Q: What does r2SCAN with HSE06 band edges give for the MgCu₂/4H-SiC(000-1) contact (remark: this method failed its lab check)?
A: The electron barrier is 1.97 eV and the hole barrier is 1.17 eV.

Q: What does r2SCAN+rVV10 with HSE06 band edges give for the HfO₂(001) (baddeleyite type)/Ir(001) interface?
A: The electron barrier is 2.27 eV.

Task: estimate the r2SCAN with HSE06 band edges result for the ScNi₂/AlN(000-1) contact (remark: this method failed its lab check).
Answer: electron barrier 1.51 eV and hole barrier 4.10 eV

Task: estimate the r2SCAN with HSE06 band edges result for the Rh₃Se₈/Si(100) contact (remark: this method failed its lab check).
Answer: electron barrier 0.23 eV and hole barrier 0.89 eV

Q: What does r2SCAN+rVV10 with HSE06 band edges give for a NiAl(110) contact to 1L phosphorene (remark: this method failed a lab check: a barrier's change between two contacts, against spectra)?
A: The electron barrier is 0.445 eV and the hole barrier is 1.073 eV.

Task: estimate the r2SCAN with HSE06 band edges result for the PtZn/AlN(0001) contact (remark: this method failed its lab check).
Answer: electron barrier 3.27 eV and hole barrier 2.33 eV

Task: estimate the r2SCAN+rVV10 with HSE06 band edges result for a MnAs(10-10) (P6₃/mmc)/Cu₂CdGeSe₄(001) (I-42m) Schottky contact (remark: this method failed a lab check: a barrier's change between two metals on one substrate).
Answer: electron barrier 0.41 eV and hole barrier 0.42 eV

Q: What does r2SCAN+rVV10 with HSE06 band edges give for a ZrPtGe(001) (Pnma)/Ba₂ZnSb₂(110) (Ibam) Schottky contact (remark: this method failed a lab check: a barrier's change between two metals on one substrate)?
A: The electron barrier is 0.24 eV and the hole barrier is 0.38 eV.